Calculated properties

HSE06 hybrid DFT gives a two-dimensional (2D) nanosheet of BiSb7S6Se6 (remark: doubtful: it includes the strain energy of another functional's geometry) an energy of mixing from Bi4S3Se3 and Sb4S3Se3 as such sheets of -1.140 meV/atom.
DFT (PBEsol) predicts that a neutral N vacancy (next to 3 Si) in Ge3Si3N8 (space group R3) (28-atom cell) has a mean outward shift of the defect site's first shell of neighbours of -0.006 Å and a largest shift of a host atom of 0.127 Å.
DFT (PBE) predicts that LiGaS2(11-20) (space group R3m) (3.6 Å thick film) has an electron affinity of 3.32 eV.
r2SCAN+D3(BJ) predicts that 2H-WSSe has a lattice constant a of 3.233 Å, a lattice constant c of 12.71 Å, a density of 8.514 g/cm³, a mean distance to the nearest neighbour of 2.449 Å and a mean spacing of the layers of 6.355 Å.
DFT (PBEsol) predicts that a neutral Mg vacancy in MgZnO2 (space group R-3m) (64-atom cell) (remark: doubtful: the moment doesn't fit the electron count, so bands are partly filled on this k-mesh) has a net spin moment of the cell of 1.471 μB and a largest spin moment on one atom of 0.110 μB.
DFT (PBE) predicts that a neutral missing aluminum atom (site 2 of 2) in In3Al2P5 (space group Cm) (supercell size: 30 atoms, reference: pure elements) has a defect formation energy of 4.75 eV.
DFT (PBEsol) gives Tl2ClI (space group Amm2) a theoretical band gap of 1.45 eV.
DFT (PBEsol) gives WMoTe4 (space group Pmma) (remark: doubtful: it includes the strain energy of another functional's geometry) an energy of formation of -0.08 eV per atom.
r2SCAN meta-GGA gives a substitutional gallium impurity at the aluminum site in Sc2InAlN4 (space group Pmm2) (sublattice concentration 1/4) a substitution energy of 2.00 eV.
DFT-LDA predicts that alpha-AgF2 (space group Pbca) has a density of states within about 0.4 eV of the Fermi level of 0.552 states/eV per atom.
DFT (PBEsol) predicts that a (0001)-oriented film of Pb (thickness: approx. 15 Å) has a density of states within about 0.2 eV of the Fermi level of 0.658 states/eV per atom.
PET-MAD-S 1.6 (machine-learned potential) gives W3GeSi5 (space group Imm2) a bulk modulus of 197 GPa.
DFT-LDA gives a (100)-oriented film of PaSb2 (thickness ~9 Å, Pb replacing the outermost Sb atoms) a density of states within about 0.2 eV of the Fermi level of 2.086 states/eV per atom and a largest spin moment on one atom of 0.000 μB.
DFT (PBE) gives Sb4Se3Te3(010) (space group C2/m) (8.3 Å thick film) an ionization potential of 4.80 eV.
RPBE gives VCoSi(100) (space group Pnma) (5.9 Å thick film) (remark: doubtful) a density of states within about 0.2 eV of the Fermi level of 0.741 states/eV per atom.
HSE06@PBE gives tetragonal ZrO2 a theoretical widest gap near the Fermi level of 6.060 eV and a theoretical gap between filled and empty levels of 6.060 eV. As measured, it has a band gap of 5.8 eV (tetragonal).
HSE06@PBE gives a two-dimensional (2D) nanosheet of Ge4SSe3 (space group Pmc2_1) (1 monolayer) a theoretical smallest direct gap of 1.833 eV.
DFT-LDA gives Hg3Zn2SeTe4(010) (space group Cm) (4.5 Å thick film) an electron affinity of 3.80 eV.
DFT (PBEsol) predicts that a two-dimensional (2D) nanosheet of In2Ga2TeSe3 has a mean distance to the nearest neighbour of 2.572 Å, a height between the outermost atoms of 5.243 Å, a lattice constant a of 3.949 Å, a lattice constant b of 6.821 Å, a mean distance from Se to its 3 nearest neighbours of 2.584 Å and a mean distance from Te to its 3 nearest neighbours of 2.659 Å.
rev-vdW-DF2 gives β-Co(001) (12.1 Å thick film) (remark: doubtful: it includes the strain energy of another functional's geometry) a surface energy of 2.88 J/m². Measurements on Co (Fm-3m) find a mean surface energy of 1.95 J/m² (solid at melting point).
DFT (PBEsol) predicts that LaY2(11-20) (space group P-6m2) (5.4 Å thick film) has a density of states within about 0.2 eV of the Fermi level of 2.030 states/eV per atom.
DFT (PBE) predicts that ZrVZn (space group Imma) has a density of 6.814 g/cm³, a mean distance to the nearest neighbour of 2.669 Å, a lattice constant a of 4.880 Å, a lattice constant b of 5.407 Å, a lattice constant c of 7.667 Å and a mean distance from V to its 6 nearest neighbours of 2.576 Å.
r2SCAN meta-GGA gives a substitutional oxygen impurity at the nitrogen site (next to 1 In and 3 Y) in Y3Al2InN6 (space group P31m) (16.7% O substitution) (remark: doubtful) a theoretical widest gap near the Fermi level of 0.651 eV.
PW91 predicts that ZnSiN2 (space group P3m1) has a mean electron mass of 0.24 electron masses.